Ga₂Ge₂O₇ [C2/m], (010) surface, film thickness 8.5 Å / hybrid DFT (HSE06) / electron affinity: 4.43 eV
Pb₃S₂Se [P2₁/m], (010) surface, film thickness 4.2 Å / hybrid DFT (HSE06) / electron affinity: 2.87 eV
InAlTe₃ [Cc], (010) surface, film thickness 6.4 Å / DFT (PBEsol) / electron affinity: 4.20 eV
HgGeSe [P2₁/m], (010) surface, film thickness 4.0 Å / HISS+SOC / electron affinity: 3.67 eV
PbMn2I6 [C2/m], sheet, 2 layers / HSE12s / electron affinity: 3.04 eV
Ga₃As₂Sb [Cmc2₁], (110) surface, film thickness 12.1 Å / DFT (LDA) / electron affinity: 4.22 eV
Pt₃Se₄Te₂ [Cm], 2D sheet, thickness 1 layer / HISS+SOC (remark: doubtful: this k-mesh is coarse for a metal) / electron affinity: 3.89 eV
GeTe2 [I-42d], (110) surface, 8.2 Å film / HSEsol+SOC / electron affinity: 4.18 eV
K2PbSn2Se4 [C2/m], (010) surface, 4.2 Å film / DFT (LDA) / electron affinity: 3.50 eV
Y₂PdAs₂ [P6₃mc], (112̄0) surface, film thickness 4.2 Å / hybrid DFT (HSE06) (remark: doubtful: this k-mesh is coarse for a metal) / electron affinity: 3.31 eV
ZnGa₄As₄S [R3m], (112̄0) surface, film thickness 6.0 Å / r²SCAN+D3(BJ)-ATM / electron affinity: 4.66 eV
NaBeP [P-6m2], (11-20) surface, 20.1 Å film / hybrid DFT (HSE06) / electron affinity: 3.17 eV
Sr3In2P4 [Pnnm], (001) surface, 6.4 Å film / TASK / electron affinity: 3.06 eV
Ga₄Se₃S [Cm], 2D sheet, 2 ML / r²SCAN+D3(BJ) (remark: doubtful) / electron affinity: 3.78 eV
Bi₂Te₃ (bismuth telluride) [Pnma], 2D sheet, 2 ML / r²SCAN+D3(BJ) / electron affinity: 4.13 eV [observed: Bi2Te3 (R-3m): electron affinity 5.2 eV]
In₅GaSb₆ [C2], (100) surface, film thickness 20.5 Å / HISS+SOC / electron affinity: 3.96 eV
MgHfPt2Bi2 [I-42d], (110) surface, 4.6 Å film / hybrid DFT (HSE06) / electron affinity: 3.68 eV
Al₂O₃ (alumina) [C2/c], (010) surface, film thickness 5.7 Å / hybrid DFT (HSE06) / electron affinity: 3.06 eV [observed: Al2O3 (phase not stated): electron affinity 1.92 eV]
TeSe [P2₁2₁2₁], (001) surface, film thickness 5.6 Å / HSE12s (remark: doubtful: this k-mesh is coarse for a metal) / electron affinity: 3.47 eV
BaZnTiSe₄ [P4/nbm], (100) surface, film thickness 12.2 Å / hybrid DFT (HSE06) / electron affinity: 3.74 eV
Li4BaBi2 [R-3m], (10-10) surface, 7.0 Å film / HSE12 (remark: doubtful: the cells may differ in a second way, such as a distortion that only some of them made, so their differences needn't come from the stated change) / electron affinity: 2.80 eV
Sr₂BiI [R3̄m], (112̄0) surface, film thickness 4.9 Å / DFT (r2SCAN) / electron affinity: 2.43 eV
CdHgSSe [Pmn2₁], (100) surface, film thickness 10.6 Å / HISS / electron affinity: 4.35 eV
CsIBr₂ (cesium dibromoiodide) [R3̄m], (101̄0) surface, film thickness 11.1 Å / hybrid DFT (HSE06) / electron affinity: 3.58 eV